Simulation summary

In the lab, undoped Sc2O3 (Ia-3) shows a band gap of 6.0 eV (approximate).
Q: What does HISS give for a Pd$_{Sc}$ center (site 3 of 3) in monoclinic Sc$_2$O$_3$ (1 out of 12)?
A: The theoretical largest spacing between adjacent energy levels near the Fermi level is 3.349 eV, the theoretical HOMO-LUMO gap is 3.349 eV, the total spin magnetic moment of the cell is 1 Bohr magnetons and the maximum local spin moment is 0.626 Bohr magnetons.

Q: What does r²SCAN give for a neutral Ta-on-Nb antisite (site 6 of 6) in TaNb6C3N4 (Cm) (42-atom cell)?
A: The density of states within about 0.4 eV of the Fermi energy is 0.458 states/eV per atom.

Task: estimate the LDA result for a 2D form of Co1 I3 (C2/m) (3-layer) (remark: doubtful).
Answer: harmonic average of the effective mass of holes over crystal directions 5.063 mₑ

Task: estimate the r²SCAN result for a (001) slab of O4 Ti1 V1 (C2/m) (slab thickness = 6.2 Å).
Answer: E$_{vac}$ − E$_{CBM}$ 5.77 eV

Q: What does PBEsol+DMFT give for V2ZnN (P63/mmc)?
A: The maximum PM-phase persistent d-shell moment is 0.218 Bohr magnetons, the maximum short-time (τ = 0) d-shell moment is 1.865 Bohr magnetons and the mass enhancement factor is 1.335.

Q: What does Stillinger-Weber (force field) give for Hg4 S1 Se3 Te2 Zn2 (Cm)?
A: The Voigt–Reuss–Hill shear modulus is 18.93 GPa, the VRH Young's modulus is 50.98 GPa, the frequency of the highest optical mode at Γ in the computed cell is 396.8 cm⁻¹, the ΔE$_{mix}$ vs. P3m1 Hg$_4$Zn$_2$Se$_3$Te$_3$ and P3m1 Hg$_4$Zn$_2$Se$_3$S$_3$ is 4.005 meV per atom, the Poisson's ratio (Voigt–Reuss–Hill average) is 0.346 and the longitudinal wave velocity of the polycrystalline aggregate is 3.303 km/s.

Q: What does r²SCAN give for an Au$_{Pt}$ center (4-fold site) in Ca2 Pt3 Si4 Ta1 (C222) (1 out of 9)?
A: The substitution energy is 1.11 eV.

Q: What does HSE06 give for a (010) slab of Ge1 La6 Se5 (C2/m) (slab thickness = 12.8 Å)?
A: The density of states within about 0.2 eV of the Fermi energy is 0.469 states/eV per atom.

Task: estimate the PET-MAD-S 1.6 (machine-learned potential) result for Al1 In4 Mg2 Sn4 Zn1 (I222).
Answer: volume 24.6 Å^3/atom

Task: estimate the HSE06 result for Ag2 Al2 Se3 Te1 (Fmm2).
Answer: ρ 5.045 g cm⁻³, mean nearest-neighbour distance 2.502 Å, lattice parameter along the a axis 7.953 Å, length of lattice vector b 8.172 Å, cell length c 12.85 Å and Se–neighbour distance averaged over the 4 closest atoms 2.545 Å

Q: What does HISS give for Ni1 Y2 Zn1 (P4/mmm)?
A: The density of states within about 0.2 eV of the Fermi energy is 0.442 states/eV per atom and the ⟨v$_F$⟩ is 6.185 10⁵ m/s.

Q: What does GGA-PBEsol give for a (010) slab of Pb2 S3 Sn1 (Pmmn) (slab thickness = 18.6 Å)?
A: The E$_{vac}$ − E$_{CBM}$ is 3.28 eV.

Q: What does HISS give for La1 Nb1 O1 P1 (P4/nmm)?
A: The density of states within about 0.2 eV of the Fermi energy is 0.325 states/eV per atom.

Q: What does r²SCAN give for a (110) slab of Hf5 Mo1 Ru4 (P4/mmm) (slab thickness = 6.8 Å)?
A: The specific surface energy is 2.58 J/m².

Task: estimate the HSE06 result for a (11-20) slab of Bi1 Cs1 Ga1 H1 (P3m1) (slab thickness = 6.8 Å).
Answer: E$_{vac}$ − E$_{CBM}$ 2.28 eV

Task: estimate the HSE06 result for the (0001) surface of La3Co3Bi (P63/m) (10.6 Å film) (remark: doubtful: it includes the strain energy of another functional's geometry).
Answer: specific surface energy 1.13 J/m²

Task: estimate the HSE03 result for a Li$_{Cr}$ center in rock salt CrN (1 out of 16) (remark: not the ground state).
Answer: density of states within about 0.4 eV of the Fermi energy 0.222 states/eV per atom, spin polarization near the Fermi level 98.82 %, total spin magnetic moment of the cell 43 Bohr magnetons and maximum local spin moment 2.621 Bohr magnetons

Task: estimate the GGA-PBEsol result for a (11-20) slab of Fe1 La1 (R-3m) (slab thickness = 3.9 Å).
Answer: mean nearest-neighbour distance 2.290 Å, film thickness t from the outermost nuclear positions 2.031 Å and minimum interatomic distance 2.087 Å

Q: What does optB88-vdW give for a (110) slab of Mg2 O8 Si3 (C2/m) (slab thickness = 4.7 Å)?
A: The E$_{vac}$ − E$_{CBM}$ is 4.05 eV.

Task: estimate the r²SCAN result for HfRh6Sb (P4/mmm).
Answer: lattice parameter along the a axis 5.538 Å and cell length c 3.929 Å

Q: What does GGA-PBEsol give for a La$_{Y}$ center (8-fold site) in Ga1 Pd2 Y3 (P4/mmm) (1 out of 12)?
A: The substitution energy is 0.40 eV.

Q: What does HSE06 give for a Hg$_{Al}$ center (site 4 of 4) in Ag5 Al7 Cu2 (P-6m2) (with 3.57% mercury) (remark: doubtful: differences from other cells or methods may come from unequal k-meshes, smearings or other settings)?
A: The density of states within about 0.4 eV of the Fermi energy is 0.196 states/eV per atom.

Q: What does LDA give for a (100) slab of C2 La3 Si2 (I4/mmm) (slab thickness = 3.8 Å)?
A: The workfunction is 2.45 eV.

Q: What does HSE06 give for the (100) surface of RbNa2SbO4 (I-42m) (11.9 Å film)?
A: The E$_{vac}$ − E$_{VBM}$ is 7.33 eV.